{"compound": "iPr-dad adsorbed on Al-terminated NiAl(100)", "system": "iPr-dad: 1,4-diisopropyl-1,4-diazabutadiene", "method": "detailed balance with unit sticking on RPBE//rev-vdW-DF2", "remark": "the same calculation in rev-vdW-DF2 missed its lab check on binding energies", "lg(k_des/s⁻¹) at T = 200 °C": -2.1, "lg(k_des/s⁻¹) at T = 300 °C": 1.8, "lg(k_des/s⁻¹) at T = 400 °C": 4.4}
{"compound": "CH3Br on Al-terminated ZrAl3(110) with the ZrAl₃-type (D0₂₃) structure", "method": "detailed balance with unit sticking on rev-vdW-DF2", "remark": "this method missed its lab check on binding energies", "lg(k_des/s⁻¹) at T = 200 °C": 10.7, "lg(k_des/s⁻¹) at T = 300 °C": 11.3, "lg(k_des/s⁻¹) at T = 400 °C": 11.7}